Q: What does r²SCAN+rVV10 give for ferroelectric t-KNbO3(001) (P4mm) between (001)-oriented vanadium plates with no voltage across them (16 cation planes thick, ending in NbO2 below and KO above, bcc V strained to fit the film, abrupt single-domain model, polarized away from the top interface, reached by spontaneous reversal from the opposite polarity, planes counted from the interface that the polarization points away from) (remark: not checked against measurements; the electrode is strained by up to 5.8%)?
A: The out-of-plane polar cation–anion displacement in cation layer 13 is 0.10 Å, the out-of-plane polar cation–anion displacement in cation layer 14 is 0.13 Å, the out-of-plane polar cation–anion displacement in cation layer 15 is 0.08 Å and the out-of-plane polar cation–anion displacement in cation layer 16 is 0.04 Å.